First-principles data

| Formula | Symmetry | Case | Functional | Remark | Result | measured |
|---|---|---|---|---|---|---|
| Al$_3$VZr$_2$ | R$\bar{3}$m, rhombohedral | Zn substitutional on Al, 1 in 12 | MACE-MPA-0 (machine-learned potential) | - | substitution energy E$_{sub}$ 0.4 eV | - |
| CdHgSiSe4 | I-4 | - | r2SCAN | - | average volume per atom 27 Å³/atom | - |
| FeNaO$_8$Se$_2$ | C2/m, monoclinic | Cl substitutional on O (site 3 of 3), 1 in 24 | PBEsol+DMFT | - | highest long-lived on-site d-electron moment in the paramagnetic (PM) phase 4.751 μ_B; max. d-shell μ$_{inst}$ 4.776 μ_B | - |
| BaCu4P2 | C2/m | - | PBEsol | without LO-TO splitting | highest optical phonon frequency at Γ 344 1/cm | - |
| Fe2Co3Ge | P-3m1 | - | HSE06 | doubtful: it includes the strain energy of another functional's geometry | formation energy per atom -0.4 eV atom⁻¹ | - |
| Hf3Nb2Mo3C4 | P3m1 | - | HSEsol | - | D(E) averaged from about 0.4 eV below to about 0.4 eV above E$_F$ 0.546 states/eV per atom | - |
| CsMnBr3 | P63/mmc | - | SOGGA | not the ground state | largest on-site spin moment 4.366 μ_B | ordered moment = 3.5 μB (CsNiCl3 type, for Mn, 4.5 K) |
| AlLa$_2$Ru$_2$ | Immm, orthorhombic | - | PBEsol | - | D(E) averaged from about 0.2 eV below to about 0.2 eV above E$_F$ 0.653 states/eV per atom | - |